LDA run on Au1 Cl1 Se1 in No. 2 finished: shear modulus (Hill average) = 11.86 GPa, Young's modulus (Hill average) = 31.45 GPa, Poisson's ratio (Hill average) = 0.326
r2SCAN+D4 run on Cs3 Cu2 P2 Rb1 in No. 6, -2.4% biaxial strain in the (100) plane finished: computed smallest direct gap = 1.182 eV
PBEsol run on Cs2MgPbCl6 in Fm-3m finished: bulk modulus = 30 GPa
r2SCAN run on Ga6As5N in P31m finished: highest zone-centre vibration of the computed cell = 535.8 cm⁻¹, energy of mixing from GaN and GaAs in the P63mc structure = 91.52 meV/atom
MACE-MPA-0 (machine-learned potential) run on Hf2Nb2CN2 in Imm2 finished: formation energy = -1.09 eV/atom
HSE06 run on Cl1 Cs1 F2 in No. 166 finished: computed band gap = 5.52 eV
HSE06 run on Cu2 Pt1 in No. 164 finished: volume = 13.2 Å³/atom
LDA run on C1 Hf1 N1 Ti1 in No. 160 finished: density of states within about 0.2 eV of the Fermi level = 0.313 states/eV per atom, mean Fermi velocity = 6.453 10⁵ m/s
PET-MAD-S 1.6 (machine-learned potential) run on Be2 Cd2 S1 Te3 in No. 25 finished: bulk modulus = 51 GPa
TM run on Ba1 Cu2 O2 in No. 141, at 3 GPa finished: computed band gap = 1.50 eV
r2SCAN run on B7 N4 P3 in No. 119, at 4.5 GPa finished: lowest optical phonon at the zone centre (negative if imaginary) = 196.0 cm⁻¹, mean lattice thermal conductivity at 300 K = 120.5 W/(m K), lattice thermal conductivity across the c axis at 300 K = 146.1 W/(m K), mean lattice thermal conductivity at 300 K with a single isotope of each element = 131.7 W/(m K)
r2SCAN+D3(BJ)+SOC run on Ba1 Rb2 Se4 Th1 in No. 10 finished: formation energy = -1.97 eV/atom
PBEsol run on Rh3 Y1 Zr2 in No. 123 finished: lattice constant a = 3.256 Å, lattice constant c = 10.21 Å, density = 8.893 g/cm³, mean distance to the nearest neighbour = 2.807 Å, mean distance from Rh to its 13 nearest neighbours = 3.007 Å
HSE06 run on Au3 Ba2 Ga1 in No. 25 (remark: without LO-TO splitting) finished: highest zone-center phonon = 167 cm-1
PBEsol on HSE06 bands + spin-orbit coupling run on Al1 Au1 Zr1 in No. 216 finished: electron mobility at 300 K (mean over directions) = 459.9 cm²/(V s), hole mobility at 300 K (mean over directions) = 759.8 cm²/(V s)
r2SCAN+D3(BJ) run on calcium metatantalate in No. 44 finished: mean electronic relative permittivity = 4.848, long-wavelength refractive index (mean over directions) = 2.202